Calculated properties

Formula & Space group & Method & Formation energy from the elements [eV per atom] \\
\hline
ordered PbS$_{0.5}$Se$_{0.5}$ & P4/mmm & PET-OMAD-S (machine-learned potential) & -0.53 \\